Simulation summary

CaNi2P2 [I4/mmm] | DFT-PBEsol (remark: not checked against measurements) | Fermi surface area summed over both spins: 25.3 Å⁻² | mean Fermi velocity: 5.42 ×10⁵ m/s | density of states at the Fermi level: 0.410 states/(eV atom)
amorphous HfO2 with 6.7 OH per nm², pyridine adsorbed, 1.19 nm² cell | transition-state theory on r²SCAN+rVV10 (remark: not checked against measurements; one patch of a glass that a learned potential made) | Arrhenius activation energy of molecular desorption (250 °C): 1.24 eV | log10 of the prefactor of molecular desorption in s⁻¹ (250 °C): 17.0 | log10 of the rate constant of molecular desorption in s⁻¹ (150 °C): 2.2 | log10 of the rate constant of molecular desorption in s⁻¹ (250 °C): 5.1 | log10 of the rate constant of molecular desorption in s⁻¹ (350 °C): 7.0 | log10 of the rate constant of molecular desorption in s⁻¹ (450 °C): 8.3
hole-induced peroxide defect (self-trapped holes, net charge +2) in amorphous In-Ga-Zn oxide of atomic ratio In:Ga:Zn = 3:1:2, on atoms within a few Å of an O site at the top of the valence band, originally bonded to Zn at 1.95 Å, Zn at 2.00 Å, In at 2.08 Å, Zn at 2.39 Å | DFT-HSE06 (remark: a learned potential made the glass; not checked against measurements, and a related check on crystals missed; a single hole may be bound too weakly; one site in one model) | effective correlation energy U: -1.54 eV
an isolated pair of neutral B and Kr atoms, lowest electronic state found, relative to the separate atoms | scalar-relativistic CCSD(T) (remark: not checked against measurements) | interaction energy (2.6 Å apart): 0.216 eV | interaction energy (2.8 Å apart): 0.101 eV | interaction energy (3 Å apart): 0.038 eV
S at an Al site of the [1-10] Σ3 (112) symmetric tilt grain boundary in ordered L1_2 Al3Sc, area per solute atom of 1.64 nm² | DFT-PBEsol (remark: not checked against measurements; the cut leaves faces that lie above the crystal's plain ones) | Rice-Wang change in the work of separation per solute atom (negative if embrittling) (solute at its most stable site on either fracture surface): -1.46 eV
tungstenite (tungsten disulphide) [P63/mmc], substitutional P impurity at the W site | r²SCAN+rVV10 with HSE06 band edges (remark: this method missed its lab check) | transition level above valence band (0/-1): 0.40 eV | transition level below conduction band (0/-1): 1.18 eV
a-SiO2 surface, OH coverage 4.1 nm⁻², reaction O-H* + SiH3(NEt2) → O-SiH3* + HNEt2 (first ligand exchange), slab model with a 1.45 nm² lateral cell | RPBE//r²SCAN+rVV10 (remark: not checked against measurements; one patch of a glass that a learned potential made) | adsorption energy before reaction (negative if bound): 0.01 eV | reaction energy (from the separated reactants to the separated products): -0.67 eV | reaction energy (from the separated reactants to the separated products, at the best site found): -0.65 eV | reaction energy (from the separated reactants to the adsorbed products, before desorption): -0.07 eV | desorption energy of the gaseous product: -0.59 eV
gas-phase reaction In(NH2)3 → In(NH2)2 + NH2 | a collision-limit estimate on ωB97M(2)//PBE0-D3(BJ) (remark: not checked against measurements) | log10 of an upper bound on the high-pressure rate constant in s⁻¹ (200 °C): -15.1 | log10 of an upper bound on the high-pressure rate constant in s⁻¹ (300 °C): -9.3 | log10 of an upper bound on the high-pressure rate constant in s⁻¹ (400 °C): -5.2
gallium(III) arsenide, Ga vacancy, charge -1, spin 1, about C3v symmetry, nucleus: As with 4 Ga at 2.45 to 2.47 Å, 4.12 Å from the atom with the most spin, mean of 3 alike | PBEsol on HSE06 geometries (remark: probably depends on the cell's size) | quadrupole coupling eQVzz/h of ⁷⁵As: 8.64 MHz | net spin on the atom (in its Voronoi cell): 0.029 electrons
amorphous In-Ga-Zn oxide (In:Ga:Zn = 2:1:2), In atom (neighbours O at 2.04, 2.07, 2.09, 2.13 and 2.39 Å; nearest metal Zn at 3.04 Å; 4.72 Å from the defect) at an O vacancy (charge +1; the missing O was bonded to 1 In and 2 Ga; nearest metals Ga at 1.6 Å, Ga at 2.0 Å, In at 2.5 Å, Zn at 3.4 Å and Zn at 3.5 Å) | DFT-r2SCAN (remark: not checked against measurements; a learned potential made the glass; the structure isn't a minimum in HSE06; it may ionize in a larger cell; this method's Ga and In couplings were 30 to 70% too small in two measured radicals; the isotropic part lacks core polarization; this form is never the stable one in HSE06) | isotropic ¹¹⁵In hyperfine coupling: 44.6 MHz | principal ¹¹⁵In hyperfine value (smallest in size): 43.6 MHz | principal ¹¹⁵In hyperfine value (middle in size): 43.9 MHz | principal ¹¹⁵In hyperfine value (largest in size): 46.3 MHz
LaRh2B2C [I4/mmm], r2SCAN lattice parameters and atomic positions | DFT-HSE06 | mean Fermi velocity: 7.12 ×10⁵ m/s
silicon, substitutional Al dopant neighboring a substitutional Au dopant, charge -1, spin 1/2, about Cs symmetry, nucleus: Si with 4 Si at 2.35 to 2.37 Å, 2.36 Å from the atom with the most spin, mean of 2 alike | DD-PBE0 on HSE06 geometries | net spin on the atom (in its Voronoi cell): 0.037 electrons
single gas-phase pair of neutral O and K atoms, lowest unrestricted SCF solution located | scalar-relativistic r²SCAN | net number of unpaired spins (0.35 Å apart): 1 | net number of unpaired spins (0.4 Å apart): 1 | net number of unpaired spins (0.45 Å apart): 1 | net number of unpaired spins (0.5 Å apart): 1 | net number of unpaired spins (0.6 Å apart): 1 | net number of unpaired spins (0.7 Å apart): 1
cobalt disilicide [Fm-3m], free-standing 0.71 nm thick (100) film, 5 atomic layers thick, Si-terminated top and bottom, top side covered with 7.1 ordered H adatoms per nm² | PBEsol on rescaled r²SCAN geometries (remark: not checked against measurements) | adsorption energy per H atom (against ½ H2, negative if bound, without zero-point energy): -0.60 eV
3R-molybdenum disulphide [R3m], substitutional C impurity at the S site, Wyckoff 3a site, 3-fold coordinated by Mo, mean neighbour distance 2.40 Å | DD-RSH-CAM | emission width at 300 K (electron capture at charge 0): 0.26 eV
step N2H4* + Cl* → NH2NH* + HCl* on Rh(111) with a preadsorbed Cl coverage of 6.0 nm⁻², slab area 1.01 × 10⁻¹⁴ cm² per cell | rev-vdW-DF2 (remark: this method missed its lab check on clean surfaces' barriers) | activation barrier from the separately adsorbed reactants: 1.49 eV | reverse activation barrier from the separately adsorbed products: 0.61 eV | energy of the transition state less that on the clean surface, both relative to the gas: 0.36 eV